Compound & Symmetry & Method & Formation enthalpy [eV per atom] \\
\hline
trigonal Ag2HfVO5 & P-3 & r²SCAN+U & -2.19 \\